DFT results

## AlGaNAs (space group Pmm2)
DFT-PBEsol results
remark: doubtful
dimensionless electron–phonon coupling λ_el-ph: 0.386
electron mean free path at 300 K: 8.342 nm

## rock-salt TiN (space group Fm-3m)
DFT-PBEsol results
dimensionless electron–phonon coupling λ_el-ph: 0.671
electron mean free path at 300 K: 4.355 nm

## B2 ScRu (space group Pm-3m)
DFT-PBEsol results
remark: doubtful: the k-mesh, or the interpolation on it, may be too coarse
dimensionless electron–phonon coupling λ_el-ph: 0.424
electron mean free path at 300 K: 9.405 nm

## Cu (space group Fm-3m), at 3 GPa
DFT-PBEsol results
dimensionless electron–phonon coupling λ_el-ph: 0.114
electron mean free path at 300 K: 41.88 nm
measured: Cu (Fm-3m) at ambient pressure: electron–phonon coupling constant 0.13 (average over Fermi surface)

## CsCl-type TiRu
DFT (r2SCAN) results
dimensionless electron–phonon coupling λ_el-ph: 0.130
electron mean free path at 300 K: 37.00 nm

## LiPd₇ (space group Fm-3m)
DFT-PBEsol results
dimensionless electron–phonon coupling λ_el-ph: 0.325
electron mean free path at 300 K: 6.815 nm

## fcc Ca (space group Fm-3m)
DFT (r2SCAN) results
dimensionless electron–phonon coupling λ_el-ph: 0.124
electron mean free path at 300 K: 24.64 nm

## D022 titanium trialuminide, uniaxially strained by -2% along [110]
DFT-PBEsol results
dimensionless electron–phonon coupling λ_el-ph: 0.153
electron mean free path at 300 K: 16.74 nm

## C15 CaPd₂ (space group Fd-3m)
DFT (r2SCAN) results
remark: doubtful
dimensionless electron–phonon coupling λ_el-ph: 0.288
electron mean free path at 300 K: 8.563 nm

## fluorite-type AuGa₂
DFT-PBEsol results
dimensionless electron–phonon coupling λ_el-ph: 0.520
electron mean free path at 300 K: 11.35 nm
measured: electron–phonon coupling constant 0.442 (fluorite, single crystal, by McMillan's formula, from measured Tc, assuming mu* = 0.1)

## Pd (palladium), under 8 GPa pressure
DFT (r2SCAN) results
dimensionless electron–phonon coupling λ_el-ph: 0.362
electron mean free path at 300 K: 8.728 nm

## K (space group Fm-3m)
DFT (r2SCAN) results
dimensionless electron–phonon coupling λ_el-ph: 0.092
electron mean free path at 300 K: 71.37 nm
measured: K (Im-3m): electron–phonon coupling constant 0.13 (recommended thermodynamic lambda)

## Ir (iridium)
DFT (r2SCAN) results
dimensionless electron–phonon coupling λ_el-ph: 0.429
electron mean free path at 300 K: 8.518 nm
measured: electron–phonon coupling constant 0.34 (by McMillan's formula)

## B2 W₀.₅Mo₀.₅ (space group Pm-3m)
DFT (r2SCAN) results
dimensionless electron–phonon coupling λ_el-ph: 0.345
electron mean free path at 300 K: 14.56 nm

## Mo (space group Im-3m), at 2.5 GPa
DFT (r2SCAN) results
dimensionless electron–phonon coupling λ_el-ph: 0.417
electron mean free path at 300 K: 13.51 nm
measured: Mo (bcc, Im-3m) at ambient pressure: electron–phonon coupling constant 0.41 (by McMillan's formula, from McMillan equation with mu* = 0.13)

## ScGe (scandium monogermanide) (space group Cmcm)
DFT-PBEsol results
dimensionless electron–phonon coupling λ_el-ph: 0.243
electron mean free path at 300 K: 8.719 nm

## A15 Mo₃Ga, same cell size and shape as Mo₃Al
DFT-PBEsol results
dimensionless electron–phonon coupling λ_el-ph: 0.425
electron mean free path at 300 K: 5.717 nm

## rock-salt HfN (space group Fm-3m)
DFT (r2SCAN) results
dimensionless electron–phonon coupling λ_el-ph: 0.970
electron mean free path at 300 K: 4.320 nm

## B2 PdCu (space group Pm-3m)
DFT (r2SCAN) results
dimensionless electron–phonon coupling λ_el-ph: 0.097
electron mean free path at 300 K: 34.82 nm

## C54 titanium disilicide, uniaxially strained by -0.75% along [010]
DFT-PBEsol results
dimensionless electron–phonon coupling λ_el-ph: 0.268
electron mean free path at 300 K: 12.65 nm

## rock-salt yttrium monoselenide
DFT-PBEsol results
dimensionless electron–phonon coupling λ_el-ph: 0.779
electron mean free path at 300 K: 3.616 nm

## Hf₂TiCN₂ (space group P3m1)
DFT-PBEsol results
remark: doubtful: the k-mesh, or the interpolation on it, may be too coarse
dimensionless electron–phonon coupling λ_el-ph: 0.557

## L12 YIn₃
DFT (r2SCAN) results
dimensionless electron–phonon coupling λ_el-ph: 0.496
electron mean free path at 300 K: 9.440 nm

## RuAl (ruthenium aluminide) (space group Pm-3m), same cell size and shape as RuSi
DFT (r2SCAN) results
dimensionless electron–phonon coupling λ_el-ph: 0.353
electron mean free path at 300 K: 10.64 nm